Within r²SCAN+rVV10, the reaction O-Ga(NMe2)2* + H → O-Ga(NMe2)* + HNMe2 (ligand's removal by a hydrogen atom; following O-H* + Ga(NMe2)3 → O-Ga(NMe2)2* + HNMe2; the grafted Ga is bonded to one O and one OH of the surface) on α-cristobalite SiO2(101) with 4.9 single silanols per nm² (1.63 nm² cell) is found to have a zero-point correction to the adsorption energy before reaction of 0.03 eV and a zero-point correction to the reaction energy (from the separated reactants to the separated products) of 0.24 eV.

The reaction Al(CH3)3(g) → Al(CH3)2* + CH3* (dissociative adsorption; the two halves go to neighbouring atoms of two dimers in one row) at whichever two nearby dimer atoms give the lowest path (bare Si and bare Si) on (2×1) Si(001) at zero adsorbate coverage (lateral cell size 2.36 nm²) was studied in r²SCAN+rVV10, where its zero-point correction to the adsorption energy before reaction equals 0.01 eV.